First-principles data

At the HSE06 on r2SCAN geometries level, an In atom (bonded to 6 O; 3.12 Å from the defect) at interstitial H (charge +1; as a hydroxyl; nearest metals Ga at 2.5 Å, Ga at 2.5 Å, In at 2.7 Å, In at 2.7 Å and In at 3.0 Å) in InGaZnO4 (amorphous, quench rate = 3 K/ps) (remark: such values missed their lab check, which had only other elements; a learned potential made the glass) shows a C_Q (e²qQ/h) of ¹¹⁵In of 293 MHz.